Calculated properties

With LAK, we obtain for a neutral B-on-Si antisite in Ti6BSi2 (P-62m) (27-atom cell, from the pure elements) (remark: doubtful: it includes the strain energy of another functional's geometry) an E$_{form}$ of 1.47 eV. With PET-OMat-S (machine-learned potential), we obtain for a neutral Ti vacancy in TiPdGe (P31m) (27-atom cell, from the pure elements) an E$_{form}$ of 2.03 eV. With PW91, we obtain for a neutral Ga-site vacancy (site 3 of 4) in triclinic AlGa$_4$PAs$_4$ (P1) (relative to the pure elements, supercell of 30 atoms) (remark: doubtful: it includes the strain energy of another functional's geometry) an E$_{form}$ of 3.12 eV. Calculations on a neutral interstitial Li atom in tetragonal MnNaP (P4/nmm) (relative to the pure elements, supercell of 24 atoms) with PET-OMat-S (machine-learned potential) yield an E$_{form}$ of 1.03 eV. Calculations on a neutral Br-site vacancy (6-fold site) in tetragonal caesium lead bromide (I4/mcm) (relative to the pure elements, supercell of 30 atoms) with PBEsol (remark: doubtful: it includes the strain energy of another functional's geometry) yield an E$_{form}$ of 3.12 eV. Calculations on a neutral Al vacancy (site 2 of 3) in TiTaAl6 (Cmmm) (32-atom cell, from the pure elements) with PBEsol yield an E$_{form}$ of 2.78 eV. Calculations on a neutral Zr-site vacancy in Ni3Sn-type Ni$_3$Zr (supercell size: 24 atoms, chemical potential limit: Ni-rich) with PBEsol yield an E$_{form}$ of 3.27 eV. Calculations on a neutral P-on-As antisite defect in tetragonal Fe$_2$CaPAs (I4mm) (relative to the pure elements, supercell of 25 atoms) with PET-OMat-S (machine-learned potential) yield an E$_{form}$ of -0.80 eV.